{"compound": "NaGeAs", "space_group": "#156", "method": "DFT (PBEsol)", "elastic stiffness coefficient c33 [GPa]": 50.73, "elastic stiffness coefficient c44 [GPa]": 14.19, "Poisson's ratio (Voigt–Reuss–Hill average)": 0.245, "isotropic aggregate VP [km s⁻¹]": 4.062, "vt (polycrystal) [km s⁻¹]": 2.360, "θD from the mean sound velocity [K]": 272.6}
{"compound": "AlZnRbBr6", "space_group": "#149", "method": "DFT (PBEsol)", "elastic stiffness coefficient c33 [GPa]": 18.51, "elastic stiffness coefficient c44 [GPa]": 5.92, "Poisson's ratio (Voigt–Reuss–Hill average)": 0.310, "isotropic aggregate VP [km s⁻¹]": 2.691, "vt (polycrystal) [km s⁻¹]": 1.413, "θD from the mean sound velocity [K]": 147.8}
{"compound": "ZrRu6P4", "space_group": "P-6m2", "method": "DFT (PBEsol)", "elastic stiffness coefficient c33 [GPa]": 407.7, "elastic stiffness coefficient c44 [GPa]": 91.95, "Poisson's ratio (Voigt–Reuss–Hill average)": 0.321, "isotropic aggregate VP [km s⁻¹]": 6.766, "vt (polycrystal) [km s⁻¹]": 3.476, "θD from the mean sound velocity [K]": 487.3}
{"compound": "Al3Cu2W3", "space_group": "#156", "method": "DFT (PBEsol)", "elastic stiffness coefficient c33 [GPa]": 303.8, "elastic stiffness coefficient c44 [GPa]": 57.71, "Poisson's ratio (Voigt–Reuss–Hill average)": 0.360, "isotropic aggregate VP [km s⁻¹]": 4.651, "vt (polycrystal) [km s⁻¹]": 2.173, "θD from the mean sound velocity [K]": 292.9}
{"compound": "Al3Ba2Ge", "space_group": "#187", "method": "DFT (PBEsol)", "elastic stiffness coefficient c33 [GPa]": 64.43, "elastic stiffness coefficient c44 [GPa]": 30.06, "directionally averaged bare plasma frequency [eV]": 3.072, "in-plane Drude plasma frequency [eV]": 3.645, "unscreened plasma frequency along c [eV]": 1.318, "ρ × λ (directional average) [10⁻¹⁶ Ω m²]": 22.58}
{"compound": "ZnMo4GeC2", "space_group": "#187", "method": "DFT (PBEsol)", "elastic stiffness coefficient c33 [GPa]": 310.5, "elastic stiffness coefficient c44 [GPa]": 133.1, "Poisson's ratio (Voigt–Reuss–Hill average)": 0.281, "isotropic aggregate VP [km s⁻¹]": 6.410, "vt (polycrystal) [km s⁻¹]": 3.539, "θD from the mean sound velocity [K]": 499.5}
{"compound": "Ti4RhCu", "space_group": "P4/mmm", "method": "DFT (PBEsol)", "elastic stiffness coefficient c33 [GPa]": 188.7, "elastic stiffness coefficient c44 [GPa]": 94.08, "directionally averaged bare plasma frequency [eV]": 3.404, "in-plane Drude plasma frequency [eV]": 3.772, "ρ × λ (directional average) [10⁻¹⁶ Ω m²]": 15.81, "in-plane ρ0 × λ (⊥ c) [10⁻¹⁶ Ω m²]": 12.58}
{"compound": "Ge3C", "space_group": "R-3m", "method": "DFT (PBEsol)", "elastic stiffness coefficient c33 [GPa]": 231.0, "elastic stiffness coefficient c44 [GPa]": 46.90, "Poisson's ratio (Voigt–Reuss–Hill average)": 0.246, "isotropic aggregate VP [km s⁻¹]": 5.197, "vt (polycrystal) [km s⁻¹]": 3.017, "θD from the mean sound velocity [K]": 384.6}
{"compound": "SrPt3Ga2", "space_group": "P6/mmm", "method": "DFT (PBEsol)", "elastic stiffness coefficient c33 [GPa]": 278.0, "elastic stiffness coefficient c44 [GPa]": 60.59, "directionally averaged bare plasma frequency [eV]": 5.620, "in-plane Drude plasma frequency [eV]": 3.141, "unscreened plasma frequency along c [eV]": 8.661, "ρ × λ (directional average) [10⁻¹⁶ Ω m²]": 15.50}
{"compound": "SnGeTiO6", "space_group": "P312", "method": "revPBE0", "elastic stiffness coefficient c33 [GPa]": 307.6, "elastic stiffness coefficient c44 [GPa]": 121.7, "Poisson's ratio (Voigt–Reuss–Hill average)": 0.281, "isotropic aggregate VP [km s⁻¹]": 7.992, "vt (polycrystal) [km s⁻¹]": 4.413, "θD from the mean sound velocity [K]": 668.4}
{"compound": "Sn3ZrS6Te2", "space_group": "#156", "method": "rVV10", "elastic stiffness coefficient c33 [GPa]": 36.51, "elastic stiffness coefficient c44 [GPa]": 9.07, "Poisson's ratio (Voigt–Reuss–Hill average)": 0.299}
{"compound": "Ta4ZnAlN2", "space_group": "P-6m2", "method": "DFT (PBEsol)", "elastic stiffness coefficient c33 [GPa]": 331.1, "elastic stiffness coefficient c44 [GPa]": 128.9, "Poisson's ratio (Voigt–Reuss–Hill average)": 0.319, "isotropic aggregate VP [km s⁻¹]": 5.162, "vt (polycrystal) [km s⁻¹]": 2.664, "θD from the mean sound velocity [K]": 372.4}
{"compound": "SrIr3B2", "space_group": "P6/mmm", "method": "DFT (PBEsol)", "elastic stiffness coefficient c33 [GPa]": 479.8, "elastic stiffness coefficient c44 [GPa]": 130.2, "Poisson's ratio (Voigt–Reuss–Hill average)": 0.257, "isotropic aggregate VP [km s⁻¹]": 5.467, "vt (polycrystal) [km s⁻¹]": 3.125, "θD from the mean sound velocity [K]": 434.2}
{"compound": "V4InC2Sb", "space_group": "P-6m2", "method": "DFT (PBEsol)", "elastic stiffness coefficient c33 [GPa]": 269.9, "elastic stiffness coefficient c44 [GPa]": 88.11, "Poisson's ratio (Voigt–Reuss–Hill average)": 0.275, "isotropic aggregate VP [km s⁻¹]": 5.864, "vt (polycrystal) [km s⁻¹]": 3.268, "θD from the mean sound velocity [K]": 459.3}
{"compound": "MoTi5CN5", "space_group": "#156", "method": "DFT (PBEsol)", "elastic stiffness coefficient c33 [GPa]": 506.8, "elastic stiffness coefficient c44 [GPa]": 219.6, "Poisson's ratio (Voigt–Reuss–Hill average)": 0.249, "isotropic aggregate VP [km s⁻¹]": 9.496, "vt (polycrystal) [km s⁻¹]": 5.492, "θD from the mean sound velocity [K]": 857.8}
{"compound": "BiSrRbBr6", "space_group": "#149", "method": "hybrid DFT (HSE06)", "elastic stiffness coefficient c33 [GPa]": 8.35, "elastic stiffness coefficient c44 [GPa]": 4.09, "Poisson's ratio (Voigt–Reuss–Hill average)": 0.324, "isotropic aggregate VP [km s⁻¹]": 1.986, "vt (polycrystal) [km s⁻¹]": 1.013, "θD from the mean sound velocity [K]": 96.44}
{"compound": "NbTaN", "space_group": "#129", "method": "DFT (PBEsol)", "elastic stiffness coefficient c33 [GPa]": 430.4, "elastic stiffness coefficient c44 [GPa]": 95.60, "Poisson's ratio (Voigt–Reuss–Hill average)": 0.306, "isotropic aggregate VP [km s⁻¹]": 5.953, "vt (polycrystal) [km s⁻¹]": 3.147, "θD from the mean sound velocity [K]": 447.1}
{"compound": "TaLaSr2O6", "space_group": "#148", "method": "DFT (PBEsol)", "elastic stiffness coefficient c33 [GPa]": 183.9, "elastic stiffness coefficient c44 [GPa]": 39.96, "Poisson's ratio (Voigt–Reuss–Hill average)": 0.330, "isotropic aggregate VP [km s⁻¹]": 5.425, "vt (polycrystal) [km s⁻¹]": 2.731, "θD from the mean sound velocity [K]": 369.6}
{"compound": "RuOsBaO6", "space_group": "#149", "method": "DFT (PBEsol)", "remark": "doubtful", "elastic stiffness coefficient c33 [GPa]": 91.45, "elastic stiffness coefficient c44 [GPa]": 33.15, "largest local spin magnetic moment μ_spin [μB]": 0.665, "Poisson's ratio (Voigt–Reuss–Hill average)": 0.347, "isotropic aggregate VP [km s⁻¹]": 4.644, "vt (polycrystal) [km s⁻¹]": 2.248}
{"compound": "TaMo5Ir2", "space_group": "P-4m2", "method": "DFT (PBEsol)", "elastic stiffness coefficient c33 [GPa]": 526.5, "elastic stiffness coefficient c44 [GPa]": 87.21, "Poisson's ratio (Voigt–Reuss–Hill average)": 0.321, "isotropic aggregate VP [km s⁻¹]": 5.686, "vt (polycrystal) [km s⁻¹]": 2.922, "θD from the mean sound velocity [K]": 392.1}
{"compound": "Li2NaP", "space_group": "#160", "method": "DFT (PBEsol)", "elastic stiffness coefficient c33 [GPa]": 39.88, "elastic stiffness coefficient c44 [GPa]": 8.47, "Poisson's ratio (Voigt–Reuss–Hill average)": 0.205, "isotropic aggregate VP [km s⁻¹]": 5.909, "vt (polycrystal) [km s⁻¹]": 3.598, "θD from the mean sound velocity [K]": 442.3}
{"compound": "W3Ta2C5", "space_group": "P-6m2", "method": "DFT (PBEsol)", "elastic stiffness coefficient c33 [GPa]": 902.1, "elastic stiffness coefficient c44 [GPa]": 216.8, "Poisson's ratio (Voigt–Reuss–Hill average)": 0.239, "isotropic aggregate VP [km s⁻¹]": 6.660, "vt (polycrystal) [km s⁻¹]": 3.901, "θD from the mean sound velocity [K]": 585.1}
{"compound": "Ti3Cu", "space_group": "P4/mmm", "method": "DFT (r2SCAN)", "elastic stiffness coefficient c33 [GPa]": 168.8, "elastic stiffness coefficient c44 [GPa]": 75.77, "Poisson's ratio (Voigt–Reuss–Hill average)": 0.313, "isotropic aggregate VP [km s⁻¹]": 6.007, "vt (polycrystal) [km s⁻¹]": 3.133, "θD from the mean sound velocity [K]": 416.5}
{"compound": "ZrRuN", "space_group": "P4/nmm", "method": "hybrid DFT (HSE06)", "elastic stiffness coefficient c33 [GPa]": 473.9, "elastic stiffness coefficient c44 [GPa]": 140.5, "Poisson's ratio (Voigt–Reuss–Hill average)": 0.246, "isotropic aggregate VP [km s⁻¹]": 7.389, "vt (polycrystal) [km s⁻¹]": 4.291, "θD from the mean sound velocity [K]": 608.6}